r2SCAN on HSE06 geometries predicts that interstitial Ir in wurtzite GaN in P63mc (charge 0, spin 1/2, about Cs symmetry, nucleus: Ga with 2 N at 1.85 to 1.88 Å and 1 Ir at 2.21 Å, 2.21 Å from the atom with the most spin) (remark: the isotropic part lacks core polarization; in a test radical the isotropic part was over 25% off the all-electron value) has a gallium-69 contact hyperfine constant of -18.1 MHz and a Ga-69 dipolar hyperfine constant A$_{dip}$ (A∥ = A$_{iso}$ + 2A_dip) of 1.00 MHz.